Computed values

PbGe₂Si₃C₃Sn₃ (space group Cm)
functional: r2SCAN
remark: doubtful: the cell and its end members may not have kept one structure
excess enthalpy over a mechanical mixture of Cm GeSiCSn and Cm PbSiCSn: 54.2 meV per atom